First-principles data

[HSE06] trigonal CoSb2O6 (space group P-31m, No. 162), (10-10)-oriented surface, 9.0 Å film (remark: not the ground state): highest spin magnetic moment among all atomic sites = 2.780 μB
[PBEsol] Sc7Rh2Se2, (010)-cut slab, about 14 Å thick (on the ordered crystal's own axes), with Co for the outermost Rh: highest spin magnetic moment among all atomic sites = 0.107 μB